| Formula | Symmetry | Case | Theory | Remark | Result |
|---|---|---|---|---|---|
| cubic tungsten mononitride | Pm-3m, #221 | Be impurity, chemical-potential range limited by precipitation of the pure elements or by vacancies forming spontaneously, without other compounds as competing phases | PBEsol on r²SCAN geometries | not checked against measurements | equilibrium activation energy of diffusion as an interstitial, from its most stable site (W-rich) 6.00 eV; equilibrium activation energy of diffusion as an interstitial, from its most stable site (N-rich) 6.00 eV |
| cubic hafnium monocarbide | Fm-3m, #225 | Mn impurity, chemical-potential range limited by precipitation of the pure elements or by vacancies forming spontaneously, without other compounds as competing phases | RPBE on r²SCAN geometries | not checked against measurements | equilibrium activation energy of diffusion as an interstitial, from its most stable site (Hf-rich) 4.78 eV; equilibrium activation energy of diffusion as an interstitial, from its most stable site (C-rich) 5.90 eV |